Computed values

Boltzmann equation in r2SCAN+U+rVV10 run on CaNiF6 [R-3, No. 148], temperature: 300, grain: 20 finished: mean width of the phonons, as a share of their frequency, at 300 K by the Boltzmann equation in r2SCAN+U = 8.74 %
r2SCAN+U run on LiV4O10 [P1, No. 1] finished: free path beyond which half of the heat is carried at 300 K by the Boltzmann equation in r2SCAN+U = 7.9 nm, share of the heat-carrying phonons' scattering that is by four-phonon collisions at 300 K by the Boltzmann equation in r2SCAN+U = 17.4 %
r2SCAN's bands fitted to HSE06's (with spin-orbit coupling) run on CuAl5Te8 [P-42m, No. 111] finished: band gap of the bands used, in HSE06 with spin-orbit coupling = 1.55 eV
Boltzmann equation in r2SCAN+U run on Ni4(PO4)3 [I-42d] (remark: without scattering by electrons or spins; metallic, and in good metals electrons carry most of the heat; the lattice part leaves out scattering by electrons, so may be too high) finished: ratio of the best direction's lattice thermal conductivity to the worst's at 300 K by the Boltzmann equation in r2SCAN+U = 1.57, lattice thermal conductivity in its worst direction at 300 K by the Boltzmann equation in r2SCAN+U = 4.56 W/(m K), mean lattice thermal conductivity at 300 K by the Boltzmann equation in r2SCAN+U = 6.30 W/(m K), mean lattice thermal conductivity in r2SCAN+U at 300 K in grains of 20 nm = 2.56 W/(m K)
r2SCAN+rVV10 run on Ag2CdGeTe4 [I-4, No. 82] finished: lattice thermal conductivity in its best direction at 300 K by the Boltzmann equation in r2SCAN = 0.85 W/(m K)
r2SCAN+rVV10, from the Fermi surface run on BaAg6Ge2 [P4/mmm, No. 123] finished: mean plasma frequency = 5.10 eV
r2SCAN+rVV10 run on perovskite RbMnF3 [Pm-3m] finished: volume = 14.9 Å³/atom
HSE run on NaGdTiO4 [Pbcm, No. 57] finished: calculated band gap = 4.23 eV
Boltzmann equation in r2SCAN, with Bi's mass set to 121.8 run on Bi2Mg4O9 [P-3c1, No. 165], temperature: 300, grain: 20, mass of: Bi, mass: 121.8 finished: mean lattice thermal conductivity in grains of 20 nm at 300 K by the Boltzmann equation in r2SCAN, with one element's mass changed = 2.77 W/(m K)
r2SCAN+rVV10 run on Pd3Ge4 [R-3m, No. 166], (10-14) face finished: work function = 4.60 eV
r2SCAN+rVV10 run on Ba8Rh2H [C2/m, No. 12], (20-1) face finished: surface energy = 0.41 J/m2
r²SCAN run on Ta3Al [Pm-3n] finished: magnetic moment = 0.00 μB/atom
r2SCAN+rVV10 run on rock salt MgS [Fm-3m, No. 225] finished: formation energy = -1.71 eV/atom [expt.: formation enthalpy = -346 kJ/mol (298.15 K)]
r²SCAN run on Sr2Y2O5 [Pbam] finished: lattice thermal conductivity in its best direction at 300 K by the Boltzmann equation in r2SCAN = 2.93 W/(m K)
r²SCAN run on Cu2MnIn [Fm-3m] finished: magnetic moment = 1.00 μB/atom [expt.: saturation moment per atom = 1.01 μB (L2_1 (Heusler), per Mn atom, from saturation magnetisation at 0 K, magnetic measurements)]
r2SCAN+U run on Ni3AlO6 [P-3m1, No. 164] (remark: the magnetic order is undecided) finished: magnetic moment = 0.30 μB/atom
r2SCAN+rVV10 run on Cu2TeS2 [C2/m, No. 12], (11-1) face (remark: perhaps lowered by a distortion) finished: surface energy = 0.09 J/m2
HSE run on beta-Si3N4 finished: lattice thermal conductivity in its best direction at 300 K by the Boltzmann equation in HSE06 = 325.01 W/(m K), rise in the lattice thermal conductivity in HSE06 at 300 K with one isotope of each element = 5.3 %
r²SCAN run on Y3Pt [Pnma, No. 62] finished: volume = 28.0 Å³/atom
r2SCAN+rVV10 run on Sr5Bi2Sb2 [Cmce] finished: magnetic moment = 0.00 μB/atom
strained cells' stresses (r2SCAN+rVV10) run on CdBe2Se3 [Fdd2] finished: longitudinal modulus, as AMSET was given it = 117 GPa
r²SCAN run on Nd3Ga3Al2SnO14 [P321, No. 150], (20-21) face finished: surface energy = 1.40 J/m2
r²SCAN run on HfSnO4 [P2/c, No. 13], temperature: 300, grain: 20 finished: lattice thermal conductivity along c at 300 K by the Boltzmann equation in r2SCAN = 18.41 W/(m K)
HSE06, on the structure from r2SCAN, of the electrons alone, at long wavelengths run on Gd3Y5O12 [P1, No. 1] finished: birefringence = 0.001, refractive index = 1.903